Simulation summary

Formula	Symmetry	System	Functional	Remark	Result
zircon-type HfSiO4	-	Si monovacancy, charge 0, spin 1, about C1 symmetry, nucleus: O with 1 Si at 1.64 Å and 2 Hf at 2.14 to 2.24 Å, 2.67 Å from the atom with the most spin	DD-PBE0 on HSE06 geometries	a lower, rearranged state exists; the state is in doubt	isotropic ¹⁷O hyperfine constant A_iso -2.44 MHz; electron–nuclear dipolar coupling constant T for ¹⁷O (A∥ = A_iso + 2T) -1.73 MHz; oxygen-17 quadrupole coupling constant (QCC) -2.45 MHz; spin-up minus spin-down electron count in the atom's Voronoi cell 0.016 electrons
α-Al2O3	-	C interstitial, charge +1, spin 1/2, about C1 symmetry, nucleus: O with 1 C at 1.37 Å and 3 Al at 1.85 to 2.02 Å, 1.37 Å from the atom with the most spin	HSE06	this charge is never the stable one	isotropic ¹⁷O hyperfine constant A_iso -6.07 MHz; electron–nuclear dipolar coupling constant T for ¹⁷O (A∥ = A_iso + 2T) -13.8 MHz; oxygen-17 quadrupole coupling constant (QCC) -5.78 MHz; EFG asymmetry parameter η 0.71; spin-up minus spin-down electron count in the atom's Voronoi cell 0.071 electrons; s contribution to the site's PAW-sphere spin magnetisation 0.001 electrons
α-quartz SiO2	P3221, trigonal	defect pair of interstitial O and interstitial O, charge 0, spin 1, about C1 symmetry, nucleus: O with 2 Si at 1.62 Å, 2.78 Å from the atom with the most spin	DD-PBE0 on HSE06 geometries	-	isotropic ¹⁷O hyperfine constant A_iso -1.31 MHz; electron–nuclear dipolar coupling constant T for ¹⁷O (A∥ = A_iso + 2T) -0.59 MHz; oxygen-17 quadrupole coupling constant (QCC) -5.73 MHz; spin-up minus spin-down electron count in the atom's Voronoi cell 0.003 electrons
ZnGaInO4	P2/m, monoclinic	gallium–oxygen divacancy, Ga and Zn ordered in rows, charge 0, spin 1/2, on the O site with 2 Ga and 2 Zn at a mean 1.99 Å, about C1 symmetry, nucleus: O with 3 In at 2.10 to 2.11 Å, 3.1 Å from the atom with the most spin	DD-PBE0 on HSE06 geometries	-	isotropic ¹⁷O hyperfine constant A_iso -5.82 MHz; electron–nuclear dipolar coupling constant T for ¹⁷O (A∥ = A_iso + 2T) -4.53 MHz; oxygen-17 quadrupole coupling constant (QCC) 3.09 MHz; spin-up minus spin-down electron count in the atom's Voronoi cell 0.024 electrons
bixbyite In2O3	-	defect pair of a substitutional F impurity at the O site and a substitutional N impurity at the O site, charge +1, spin 1/2, about C1 symmetry, nucleus: O with 4 In at 2.17 to 2.22 Å, 2.91 Å from the atom with the most spin	DD-PBE0 on HSE06 geometries	-	isotropic ¹⁷O hyperfine constant A_iso -8.55 MHz; electron–nuclear dipolar coupling constant T for ¹⁷O (A∥ = A_iso + 2T) -7.33 MHz; oxygen-17 quadrupole coupling constant (QCC) 1.94 MHz; spin-up minus spin-down electron count in the atom's Voronoi cell 0.039 electrons
ordered Hf0.5Zr0.5O2	Pc, monoclinic	substitutional Fe impurity at the Hf site, polar orthorhombic phase, Hf and Zr in alternate (001) planes, charge 0, spin 3, about C1 symmetry, nucleus: O with 1 Fe at 2.08 Å, 2 Zr at 2.11 to 2.24 Å and 1 Hf at 2.23 Å, 2.08 Å from the atom with the most spin	HSE06	a lower, rearranged state exists	isotropic ¹⁷O hyperfine constant A_iso -8.25 MHz; electron–nuclear dipolar coupling constant T for ¹⁷O (A∥ = A_iso + 2T) -2.47 MHz; oxygen-17 quadrupole coupling constant (QCC) -1.39 MHz; EFG asymmetry parameter η 0.55; spin-up minus spin-down electron count in the atom's Voronoi cell 0.101 electrons; s contribution to the site's PAW-sphere spin magnetisation 0.006 electrons
m-HfO2	-	defect pair of a substitutional In impurity at the Hf site and an O monovacancy, charge -2, spin 1/2, on the O site with 3 Hf at a mean 2.08 Å, about C1 symmetry, nucleus: O with 4 Hf at 2.13 to 2.26 Å, 2.2 Å from the atom with the most spin	DD-PBE0 on HSE06 geometries	-	isotropic ¹⁷O hyperfine constant A_iso -2.18 MHz; electron–nuclear dipolar coupling constant T for ¹⁷O (A∥ = A_iso + 2T) -6.13 MHz; oxygen-17 quadrupole coupling constant (QCC) -0.30 MHz; spin-up minus spin-down electron count in the atom's Voronoi cell 0.076 electrons
β-Ga2O3	C2/m	vacancy of Ga, charge -1, spin 1, on the Ga site with 4 O at a mean 1.84 Å, about C2h symmetry, nucleus: O with 2 Ga at 1.97 to 1.98 Å, with the most spin, mean of 2 alike	HSE06	-	isotropic ¹⁷O hyperfine constant A_iso -23.7 MHz; electron–nuclear dipolar coupling constant T for ¹⁷O (A∥ = A_iso + 2T) -67.7 MHz; oxygen-17 quadrupole coupling constant (QCC) -14.7 MHz; EFG asymmetry parameter η 0.31; spin-up minus spin-down electron count in the atom's Voronoi cell 0.932 electrons; s contribution to the site's PAW-sphere spin magnetisation 0.013 electrons
rutile (TiO2)	-	substitutional Cu impurity at the Ti site, charge -2, spin 1/2, about C2h symmetry, nucleus: O with 2 Ti at 1.85 to 1.94 Å and 1 Cu at 1.97 Å, 1.97 Å from the atom with the most spin, mean of 2 alike	DD-PBE0 on HSE06 geometries	-	isotropic ¹⁷O hyperfine constant A_iso -40.0 MHz; electron–nuclear dipolar coupling constant T for ¹⁷O (A∥ = A_iso + 2T) -13.2 MHz; oxygen-17 quadrupole coupling constant (QCC) 2.30 MHz; spin-up minus spin-down electron count in the atom's Voronoi cell 0.078 electrons
ZnO	-	substitutional Cu impurity at the Zn site, charge 0, spin 1/2, about Cs symmetry, nucleus: O with 3 Zn at 1.96 to 1.98 Å and 1 Cu at 1.99 Å, 1.99 Å from the atom with the most spin, mean of 2 alike	r2SCAN on HSE06 geometries	its structure isn't quite that of the measured centre; in a test radical the isotropic part was over 25% off the all-electron value	isotropic ¹⁷O hyperfine constant A_iso -10.0 MHz; electron–nuclear dipolar coupling constant T for ¹⁷O (A∥ = A_iso + 2T) -7.45 MHz
cassiterite (SnO2)	-	oxygen–tin divacancy, charge -1, spin 1/2, about C1 symmetry, nucleus: O with 2 Sn at 2.07 to 2.09 Å, with the most spin	PBEsol on HSE06 geometries	-	isotropic ¹⁷O hyperfine constant A_iso -22.7 MHz; electron–nuclear dipolar coupling constant T for ¹⁷O (A∥ = A_iso + 2T) -97.1 MHz; oxygen-17 quadrupole coupling constant (QCC) -8.61 MHz; spin-up minus spin-down electron count in the atom's Voronoi cell 0.673 electrons
Si	-	defect pair of S at a substitutional site and the O interstitial, charge +1, spin 1/2, about C1 symmetry, nucleus: O with 2 Si at 1.60 to 1.64 Å, part of the defect, 3.88 Å from the atom with the most spin	r2SCAN on HSE06 geometries	in a test radical the isotropic part was over 25% off the all-electron value	isotropic ¹⁷O hyperfine constant A_iso -0.39 MHz; electron–nuclear dipolar coupling constant T for ¹⁷O (A∥ = A_iso + 2T) -0.55 MHz
MgO	Fm-3m	C on O's site, charge +2, spin 1, about C2v symmetry, nucleus: O with 6 Mg at 1.92 to 2.16 Å, 3.11 Å from the atom with the most spin, mean of 2 alike	PBEsol on HSE06 geometries	this charge is never the stable one	isotropic ¹⁷O hyperfine constant A_iso -2.90 MHz; electron–nuclear dipolar coupling constant T for ¹⁷O (A∥ = A_iso + 2T) -2.20 MHz; oxygen-17 quadrupole coupling constant (QCC) -0.56 MHz; spin-up minus spin-down electron count in the atom's Voronoi cell 0.025 electrons
sinoite (Si2N2O)	-	defect pair of a substitutional C impurity at the N site and an O monovacancy, charge +2, spin 1/2, about C1 symmetry, nucleus: O with 2 Si at 1.62 Å, 2.81 Å from the atom with the most spin	r2SCAN on HSE06 geometries	in a test radical the isotropic part was over 25% off the all-electron value	isotropic ¹⁷O hyperfine constant A_iso -6.07 MHz; electron–nuclear dipolar coupling constant T for ¹⁷O (A∥ = A_iso + 2T) -3.96 MHz